## BaSrAg2Ga2 (P-3m1, no. 164)
MACE-MPA-0 (machine-learned potential) results
shear modulus (VRH average): 15.42 GPa
E_VRH: 39.84 GPa
elastic constant C11: 62.96 GPa
elastic constant C12: 26.42 GPa
elastic constant C13: 25.22 GPa
elastic constant C33: 30.56 GPa

## Si6GeCSn4 (C2, no. 5), (001) plane strained biaxially by -1.2%
GGA-PBEsol results
density of electronic states g(E) within roughly 0.4 eV on either side of the Fermi level: 0.162 states/eV per atom
E_strain: 2.473 meV per atom
average in-plane stress (tensile positive): -1.469 GPa